1. Bi5SnS5 [C2/m]: WC density of states within about 0.4 eV of the Fermi level 0.404 states/eV per atom